Calculated properties

* Mn_i (intralayer) in free-standing monolayer 2H-MoTe2: HSE06 (remark: such sites, shapes and spins missed their lab check) nearest-neighbor Mn–Mo distance in charge state +1 2.42 angstrom, q_Bader(Mn), charge state +1 0.50 e, total magnetic moment (spin only) in charge state 0 3 Bohr magnetons, nearest-neighbor Mn–Mo distance in charge state 0 2.39 angstrom, q_Bader(Mn), charge state 0 0.48 e, nearest-neighbor Mn–Mo distance in charge state -1 2.43 angstrom